First-principles data

We ran PBEsol ΔSCF on r2SCAN geometries on the H(i)-Cl(S) associate in sphalerite (ZnS) (charge 0, atom: S with 4 Zn at 2.31 to 2.33 Å, 2.9 Å from the defect) (remark: such values missed their lab check, which had only other elements) and found that its S 2p XPS chemical shift relative to the defect-free host is -0.14 eV.